DFT results

Cl at the Σ5 (310)[001] symmetric tilt grain boundary in fcc Cu (substituting for Cu, 2.47 solute atoms per nm²) was studied in DFT (r2SCAN), where its shortest Cl-Cu distance equals 2.27 Å, its Bader charge of the Cl solute equals -0.61 e and its expansion normal to the boundary, relative to the clean one equals 0.24 Å.